Simulation summary

| Crystal | Symmetry | System | Method | Length of the most stretched C–C bond at 12.5% tensile strain [angstrom] | Length of the most stretched C–C bond at 15% tensile strain [angstrom] | Length of the most stretched C–C bond at 17.5% tensile strain [angstrom] | Length of the most stretched C–C bond at 20% tensile strain [angstrom] | Length of the most stretched C–C bond at 22.5% tensile strain [angstrom] |
|---|---|---|---|---|---|---|---|---|
| C | P63/mmc | graphitic structure, in tension along [0001], other stresses relaxed | r2SCAN+rVV10 | 1.418 | 1.418 | 1.418 | 1.418 | 1.418 |